Formula & Symmetry & Case & Theory & Remark & Result \\
\hline
cyclo[C(CHC)CHCHCHCH](ads) → CHCHCHC(CH)CHC(ads) on Ru(0001) & - & - & r2SCAN+rVV10//rev-vdW-DF2 & not checked against measurements & energy change of the surface reaction, each species adsorbed on its own 0.22 eV \\
cubic aluminum & Fm-3m & cleavage along a (111) plane doped with V at Al sites, 3.63 V per nm² or 1 per 4 primitive cells of the plane, neutral cell, cut between atomic planes 2.30 Å apart & r²SCAN & not checked against measurements & relaxed cleavage energy (sum over both faces) 2.09 J m-2 \\
amorphous In-Ga-Zn oxide (In:Ga:Zn = 1:1:2) & - & In atom (neighbours O at 2.04, 2.11, 2.13, 2.16 and 2.21 Å; nearest metal Ga at 2.99 Å; 4.44 Å from the defect) at an O vacancy (charge +1; the missing O was bonded to 2 Ga and 1 Zn; nearest metals Ga at 1.6 Å, Ga at 2.0 Å, Zn at 2.3 Å, Zn at 3.5 Å and Ga at 3.6 Å) & r²SCAN & a learned potential made the glass; this form is never the stable one in HSE06 & atomic s spin population ρ_s in the PAW sphere 0.002 electrons; α minus β p-electron population in the atom's PAW sphere 0.001 electrons; net spin of d character in the atom's projector augmented-wave sphere 0.000 electrons \\
Ti-substituted Pca2₁ ZrO2, 6.25% of cation sites & - & clamped to the polar phase's (001) plane at -3% biaxial strain, in its own lowest orientation, one quasi-random Zr30Ti2O64 cell & r²SCAN & not checked against measurements & total energy relative to the ferroelectric orthorhombic (Pca2_1) film -53.1 meV per formula unit \\
a free-standing (011) film of 4 cation layers cut from polar orthorhombic (Pca21) ZrO2 & - & polar axis c, with 1 × (F⁻ added on the positive face and O replaced by F on the negative face) per 38 Å² cell & HSE06 on r2SCAN+rVV10 geometries & not checked against measurements; the k-mesh can miss a band edge & electron affinity E_vac − E_C (bulk E_C, surface with positive bound polarization charge) 3.75 eV; EA (bulk band edge, negative polar face) 1.83 eV \\
monoclinic hafnium oxide & - & Ni_i defect & r²SCAN & a lower state may be missing & number of unpaired electrons (q = +3) 1; number of unpaired electrons (q = +2) 0.0; number of unpaired electrons (q = +1) 1; number of unpaired electrons (q = 0) 0.0; on-site magnetic moment of Ni in the +3 charge state, integrated over the PAW sphere 0.85 μB; on-site magnetic moment of Ni in the +1 charge state, integrated over the PAW sphere 0.86 μB \\
monatomic N adsorbed on bare (100)-oriented silicon with p(2×2) dimer buckling & - & coverage 0.85 per nm² & RPBE-D3//r2SCAN+rVV10 & the same calculation in r2SCAN+rVV10 missed its lab check & electronic adsorption energy ΔE_ads, exothermic negative -5.12 eV; E_ad referenced to 0.5 N2 -0.06 eV \\
the gas-phase reaction Al(N(CH3)2)Cl2 → Al(N(CH3)2)Cl + Cl & - & - & ωB97M(2)//PBE0-D3(BJ) & not checked against measurements & molar reaction enthalpy at 298 K 493.9 kJ/mol \\
Al(NMe2)3 adsorbed on amorphous SiO2 with 4.1 OH per nm² & - & coverage 0.69 per nm², reacted: AlC6H20N3 (with H2 from the surface, on O) & rev-vdW-DF2//r2SCAN+rVV10 & the same calculation in r2SCAN+rVV10 missed its lab check; one small patch, and a learned potential made the glass; counts from the monomer, though the vapour can be largely dimers; the surface is metastable, as it has a lower form; other products may be lower & reactive adsorption energy from the gas (negative if exothermic) -3.47 eV \\
transition state of the gas-phase protolysis MoH2Cp2 + HCOOH → MoH2(HCOO)Cp + CpH & - & singlet path & ωB97X-D3(BJ) & - & breaking molybdenum–carbon bond distance 2.21 angstrom; Mo-C Mayer bond order (breaking bond) 2.48; breaking hydrogen–oxygen bond distance 1.98 angstrom; H-O Mayer bond order (breaking bond) 0.00; length of the forming Mo–O bond 2.97 angstrom; Mo–O Mayer bond order (forming bond) 0.16 \\
bare bixbyite In2O3(111) & - & reaction HfCl4 → HfCl3* + Cl* (dissociative adsorption), 1.78 nm² cell & HSE06-D3(BJ)//r2SCAN+rVV10 & r2SCAN+rVV10 missed its lab check on barriers; a lower path may exist; other bonds change too & activation barrier relative to the start of the reaction pathway 0.21 eV; apparent barrier referenced to separated reactants -2.85 eV; reverse activation energy 0.15 eV \\
wurtzite GaN & P63mc & interstitial Rh, net spin 2 μB at charge +1 and 1 μB at charge 0 & HSE06 & one vibration describes it poorly; such values missed their lab check & Huang–Rhys S of the final charge state +1 after a vertical transition at the geometry of charge state 0 33; energy of the effective phonon mode at charge +1, 1D configuration coordinate for the +1/0 transition 22 meV; Huang–Rhys S of the final charge state 0 after a vertical transition at the geometry of charge state +1 87; energy of the effective phonon mode at charge 0, 1D configuration coordinate for the +1/0 transition 19 meV; full width at half maximum of the emission band at 0 K for hole capture at charge 0 0.30 eV \\
substrate-free Hf0.5Zr0.5O2 film 4 cation layers thick, cut parallel to the (001) plane of the tetragonal P42/nmc crystal & - & indexed on a 3.6 × 3.6 × 5.2 Å cell, Hf and Zr in alternate planes, with 2 H2O taken up on each face per 26 Å² cell & r2SCAN+rVV10 & not checked against measurements; it may have no barrier to the lower form; sensitive to the arrangement of H; only metastable & cation layer 1 effective coordination number (layers numbered from the higher-vacuum-level side) 7.8; cation layer 2 effective coordination number (layers numbered from the higher-vacuum-level side) 6.6; cation layer 3 effective coordination number (layers numbered from the higher-vacuum-level side) 7.2; cation layer 4 effective coordination number (layers numbered from the higher-vacuum-level side) 7.3 \\
β-Si3N4(10-10) bearing 4.5 NH2 groups and 4.5 NH groups per nm² & - & reaction NH2* + H2S → SH* + NH3 (surface group's replacement), 1.32 nm² cell & ωB97M-V//r2SCAN+rVV10 & not checked against measurements & activation barrier relative to an intermediate 0.91 eV; apparent barrier referenced to separated reactants 0.52 eV; reverse barrier from the adsorbed products 0.63 eV; E_a,overall incl. desorption (largest energy increase from any state to a later one) 0.91 eV \\
amorphous In-Zn oxide (In:Zn = 1:1) & - & In atom (bonded to 5 O at 2.09 to 2.28 Å), defect-free, quenched sample 2 & HSE06 on r2SCAN geometries & such values missed their lab check, which had only other elements; a learned potential made the glass & C_Q(¹¹⁵In) 256 MHz \\
pair of bare Cu(111) and, as its reference, amorphous SiO2 with 4.1 OH/nm² & - & initial uptake of Hf(NO3)4 after the inhibitor acetic acid (100 Pa; a full layer wherever it stays), precursor at 10 Pa & transition-state theory on r2SCAN+rVV10 (no better than guessing on published processes) & this method missed its lab check on sticking probabilities; first steps on ideal surfaces, not a film's selectivity; one patch of a glass that a learned potential made; the slab has a lower form; this approach missed its lab check on selectivity; uptake on Cu(111) is rough & log10 of the ratio of the uptake rate on Cu(111) to that on SiO2 at 250 °C 2.2 \\